We ran HSE06 with spin–orbit coupling on the In0.875Al0.125As/MgS0.5Te0.5 heterojunction, pseudomorphic on MgS0.5Te0.5(110) and found that its E_v(In0.875Al0.125As) - E_v(MgS0.5Te0.5) is 0.947 eV, its calculated bandgap of In0.875Al0.125As is 0.536 eV and its calculated bandgap of MgS0.5Te0.5 is 2.857 eV.